{"formula": "CdBeTe2", "sg": "I-42d", "case": "(102) surface", "xc": "r²SCAN+rVV10", "ionization potential [eV]": 5.55}